PbMgF6 (R-3)
functional: r2SCAN+rVV10
lowest optical phonon frequency at Γ: 126 cm^-1
highest phonon frequency at Γ with the non-analytical term correction: 613 cm^-1

ordered TlTe₀.₅S₁.₅ (Pnma, no. 62)
functional: r2SCAN+rVV10
lowest optical phonon frequency at Γ: -18 cm^-1
highest phonon frequency at Γ with the non-analytical term correction: 370 cm^-1

ZrTi(CN₂)N₂ (P3m1, no. 156)
functional: r2SCAN+rVV10
lowest optical phonon frequency at Γ: 145 cm^-1
highest phonon frequency at Γ with the non-analytical term correction: 2233 cm^-1

KSn₄(PO₄)₃ (F4̄3c, no. 219)
functional: r2SCAN+rVV10
lowest optical phonon frequency at Γ: -7 cm^-1
highest phonon frequency at Γ with the non-analytical term correction: 1105 cm^-1

lithium magnesium zinc phosphide LiMgZn₃P₃ (Cm, no. 8)
functional: r2SCAN+rVV10
lowest optical phonon frequency at Γ: 91 cm^-1
highest phonon frequency at Γ with the non-analytical term correction: 429 cm^-1
mean infrared-active phonon frequency: 186 cm^-1

La₂SiO₄I₂ (P2₁/c, no. 14)
functional: r2SCAN+D4
lowest optical phonon frequency at Γ: 10 cm^-1
highest phonon frequency at Γ with the non-analytical term correction: 1016 cm^-1
smallest principal static dielectric constant: 6.59

ZnAl₂SiP₄ (Pmc2₁, no. 26)
functional: r2SCAN+rVV10
lowest optical phonon frequency at Γ: 78 cm^-1
highest phonon frequency at Γ with the non-analytical term correction: 514 cm^-1

cesium lithium aluminum fluoride Cs₂LiAlF₆ (P3̄m1, no. 164)
functional: r2SCAN+rVV10
lowest optical phonon frequency at Γ: 53 cm^-1
highest phonon frequency at Γ with the non-analytical term correction: 706 cm^-1